Calculated properties

GaAs (gallium(III) arsenide) (F4̄3m, no. 216), Te_As at the (110) APB, boundary with a lateral offset from the ideal structure, +1 charge state, energy at its bulk site set to zero | PBEsol on rescaled r2SCAN geometries (VASP) (remark: not checked against measurements) | site energy at 1.1 Å from the fault center with 1 As and 3 Ga neighbors 0.171 eV | relative energy of the site adjacent to 4 gallium atoms at a distance of 3.0 Å from the middle of the fault 0.004 eV | relative energy of the site adjacent to 4 gallium atoms at a distance of 5.0 Å from the middle of the fault 0.002 eV
Si(111) terminated with one H per outermost Si atom, etch step (*Si)GeCl3 + HF(g) → *SiH + GeCl3F(g) (HF breaking the last Ge-Si back bond), simulation cell with a 1.15 nm² cross-section parallel to the surface | HSE06-D3(BJ)//r2SCAN+rVV10 (remark: r2SCAN+rVV10 missed its lab check on barriers) | intrinsic activation energy (relative to the adsorbed reactant) 2.53 eV | energy of the TS referenced to the separated reactants 2.31 eV | reverse activation energy from the adsorbed products 2.02 eV
reaction BC* → B* + C* on Al/Co-terminated CoAl(110) | rev-vdW-DF2 (remark: not checked against measurements) | reaction energy relative to isolated adsorbed species, without coadsorbate interactions -0.58 eV
Ru(CH₂CHCH₂)₂* on Ru(0001) | r2SCAN+rVV10//rev-vdW-DF2 (remark: the same calculation in rev-vdW-DF2 missed its lab check) | formation energy w.r.t. Ru(s) + CH₄(g) + H₂(g) 4.98 eV
oxidative addition CuCl(g) + SiH₂Cl₂(g) → CuH(SiHCl₂)Cl(g) | PBE0-D3(BJ)//ωB97X-D3(BJ) (remark: the same calculation in ωB97M-V missed its lab check on activation energies; part of the path wasn't followed, so the barrier may be higher) | transition-state enthalpy at 298 K (relative to the separated reactants, triplet path) 222.3 kJ/mol
Ge-doped, O-deficient polar orthorhombic Pca2_1 Hf₀.₅Zr₀.₅O₂ with Ge on 3.12% of cation sites and uncompensated vacancies on 3.12% of O sites, zero stress, one Zr₁₆Hf₁₅GeO₆₂ SQS supercell, coherent switching, oxygen moving across the cation planes, Pbcm pathway | r2SCAN+rVV10 (remark: not checked against measurements) | switching barrier Eb 133.2 meV per formula unit | relative energy of the reversed state (initial state = 0, dopants not redistributed) 14.6 meV per formula unit | c-axis spontaneous polarization, half the polarization change on switching 66.7 μC/cm2
underdense amorphous InGaZnO₄ of density 4.75 g/cm³, O atom (of a hydroxyl; neighbours Zn at 2.21 Å (which has 4 O), In at 2.26 Å (6 O), In at 2.43 Å (6 O); H at 0.973 Å; 0.97 Å from the defect) at interstitial H (charge +1; as a hydroxyl; nearest metals Zn at 2.6 Å, In at 2.6 Å, In at 2.7 Å, Ga at 3.3 Å and Ga at 3.6 Å), smeared by 1 eV, energy axis anchored to the peak position measured for ZnO | r2SCAN with a full core hole (remark: not checked against measurements; a learned potential made the glass; includes a lasting rearrangement of the glass) | O K-edge XAS peak cross-section (1st of 2 peaks) 1.72 Mb | O K-edge XAS peak cross-section (peak 2 of 2) 0.40 Mb
Pb (Fm-3m) | PBEsol | cohesive energy Ec 3.35 eV per atom [experimental value: cohesive energy = 195 kJ/mol]
gas-phase dissociative ionization e⁻ + PhEt → CH2Ph⁺ + CH3 + 2 e⁻, parent molecule: ethylbenzene | r2SCAN-D4//ωB97X-D3(BJ) | thermodynamic energy threshold E_thr at 0 K 10.24 eV
substitutionally Sb-doped Σ5 (210)[001] symmetric tilt GB in fcc Cu, one Sb per 0.14 nm² of grain boundary, 0 K tensile test along the boundary normal without Poisson contraction, 30-site bicrystal, smallest width 3.6 Å, boundary separation 12 Å, strain referenced to the pristine bicrystal length, tensile positive | r2SCAN | normal component of stress at 0% extension -11.4 GPa | normal component of stress at 3% extension -4.2 GPa | normal component of stress at 6% extension 1.8 GPa | normal component of stress at 9% extension 6.4 GPa | normal component of stress at 12% extension 9.4 GPa | normal component of stress at 15% extension 11.7 GPa
hydroxylated monoclinic HfO2(-111), with 2.3 terminal OH and 2.3 bridging OH per nm², F atom (in C2F3O2; bonded to C; one of 3 alike) of reacted CF3COOH (split into C2F3O2 (on Hf) and H (on O)), coverage 0.76 per nm² | PBEsol ΔSCF on r2SCAN+rVV10 geometries (remark: not checked against measurements; other products may be lower) | ΔBE(F 1s) vs. F bonded to C in CF₃COOH(g) -1.07 eV
non-crystalline Al₂O₃ carrying 7.2 fluorine atoms per nm² of surface, surface Al atom (bonded to 6 O; 5.5 Å below the adsorbate-free surface's top heavy atom) beside reacted XeF2 (split into Xe (with no bond to the surface) and 2 × F (on Al)), surface coverage 0.90 nm⁻² | r2SCAN on r2SCAN+rVV10 geometries (remark: one small patch, and a learned potential made the glass; the surface is metastable, as it has a lower form; other products may be lower) | Q_Bader of Al (ground state) 2.52 e | Bader atomic charge q(Al) in the core-hole final state, hole charge counted 2.97 e